CoPSr (P4/nmm, tetragonal) by r2SCAN+rVV10 => saturation magnetization 0.096 T, electron spin polarisation at εF 35 %